| Formula | System | Theory | Remark | Mean internuclear distance r of the bonds taking part in the stretch [Å] |
|---|---|---|---|---|
| H-covered Si(110) | band of the Ge-H stretch of GeH bonded to three Si (one mode per cell) at the reacting site before the step H* + H* → H2(g) (at two bonded surface atoms (Si-H and Ge-H)), 1.3 nm² cell | GGA-PBEsol | - | 1.548 |
| amorphous SiO2 slab terminated with 2.1 O-Si(CH3)3 and 2.1 OH per nm² of surface | band of the antisymmetric Si-O stretch of O bonded to two Si (the 3rd highest in wavenumber of 3 such; one mode per cell), supercell cross-section 1.5 nm² | rev-vdW-DF2 | one small patch, and a learned potential made the glass | 1.648 |